Q: What does r2SCAN+rVV10 give for AuZn2GaPo4 (space group I-4)?
A: The net moment is 0.00 μB per atom.

Q: What does DFT-r2SCAN give for MoBr₂Cl (space group C2/c)?
A: The net moment is 0.00 μB per atom.